DFT results

NH2/NH-terminated amorphous Si3N4 (4.3 NH2/nm², 4.3 NH/nm²), MoO2Cl2 adsorbed on a full inhibitor layer of butanoic acid (bound by nPrCOOH + NH2* → C4H7O2* + NH3; 4.3 per nm²), less one molecule per cell,, 1.16 nm² cell / optB88-vdW//r2SCAN+rVV10 (remark: not checked against measurements; one patch of a glass that a learned potential made; the slab has a lower form) / molecular adsorption energy (negative if bound) -0.88 eV
clean W(110), (cyclopentadienyl)trimethoxohafnium adsorbed on a full inhibitor layer of butanethiol (bound by BuSH → C4H9* + S* + ½ H2; 2.7 per nm²), 1.48 nm² cell / rev-vdW-DF2//r2SCAN+rVV10 (remark: not checked against measurements) / molecular adsorption energy (negative if bound) -0.76 eV
a-SiO2 with an OH site density of 4.1 sites/nm², (1-ethyl-1,4-cyclohexadiene)(ethylbenzene)ruthenium adsorbed on a full inhibitor layer of trimethoxy(propyl)silane (bound by Si(nPr)(OMe)3 + H* → SiC5H13O2* + CH4O; 2.8 per nm²), 1.45 nm² cell / rev-vdW-DF2//r2SCAN+rVV10 (remark: not checked against measurements; crowded by its periodic images; one patch of a glass that a learned potential made; the slab has a lower form) / molecular adsorption energy (negative if bound) -0.58 eV
clean Cu(111), bis(ethylcyclopentadienyl)ruthenium adsorbed on a full inhibitor layer of butanethiol (bound by BuSH → C4H9S* + ½ H2; 6.1 per nm²), less one molecule per cell,, 1.48 nm² cell / rev-vdW-DF2//r2SCAN+rVV10 (remark: not checked against measurements) / molecular adsorption energy (negative if bound) -0.68 eV
a-Al2O3 with an OH site density of 7.2 sites/nm², MoO2Cl2 adsorbed on a full inhibitor layer of bis(dimethylamino)dimethylsilane (bound by SiMe2(NMe2)2 + H* → SiC4H12N* + C2H7N; 1.8 per nm²), less one molecule per cell,, 1.11 nm² cell / ωB97M-V//r2SCAN+rVV10 (remark: not checked against measurements; includes a rearrangement of the surface; one patch of a glass that a learned potential made; the slab has a lower form) / molecular adsorption energy (negative if bound) -1.40 eV
bare Ru(0001), tricarbonyl(trimethylenemethane)ruthenium adsorbed, 1.01 nm² cell / rev-vdW-DF2//r2SCAN+rVV10 (remark: this method missed its lab check on desorption; the adsorbed molecule has a nearly broken bond) / molecular adsorption energy (negative if bound) -3.54 eV
bare TiN(100), pinacolborane adsorbed, 1.16 nm² cell / optB88-vdW//r2SCAN+rVV10 (remark: not checked against measurements) / molecular adsorption energy (negative if bound) -1.59 eV
a-HfO2 with an OH site density of 6.7 sites/nm², MoO2Cl2 adsorbed on a full inhibitor layer of (dimethylamino)trimethylsilane (bound by SiMe3(NMe2) + H* → SiC3H9* + C2H7N; 2.5 per nm²), less one molecule per cell,, 1.19 nm² cell / r2SCAN+rVV10 (remark: not checked against measurements; one patch of a glass that a learned potential made) / molecular adsorption energy (negative if bound) -1.61 eV